Computed values

* BeMnSe2 in I-42d: r²SCAN formation enthalpy -0.92 eV atom⁻¹